Computed values

Q: What does MACE-MPA-0 (machine-learned potential) give for SrRuGe3 (space group P63/mmc)?
A: The formation energy is -0.40 eV per atom.

Q: What does MS-PBEl give for BaSr<sub>2</sub>FeSn<sub>2</sub>O<sub>9</sub> (space group P-3m1) (remark: doubtful: it includes the strain energy of another functional's geometry)?
A: The formation energy is -2.04 eV per atom.

Task: estimate the HSE result for Y<sub>6</sub>AsSe<sub>5</sub> (space group C2/m) (remark: doubtful: it includes the strain energy of another functional's geometry).
Answer: formation energy -1.98 eV per atom

Task: estimate the SevenNet-0 (machine-learned potential) result for La<sub>3</sub>UAs<sub>4</sub> (space group Pm-3m).
Answer: formation energy -1.34 eV per atom

Task: estimate the PET-MAD-S 1.6 (machine-learned potential) result for BaAg2GaSn (space group P4/nmm).
Answer: formation energy -0.38 eV per atom

Task: estimate the PET-OMat-S (machine-learned potential) result for WSb<sub>2</sub>S (space group C2/m).
Answer: formation energy -0.22 eV per atom

Q: What does GGA-PBEsol give for SrNbNO<sub>2</sub> (space group I4cm)?
A: The formation energy is -2.41 eV per atom.

Task: estimate the HSE result for YCuP (space group I41md) (remark: doubtful: it includes the strain energy of another functional's geometry).
Answer: formation energy -1.14 eV per atom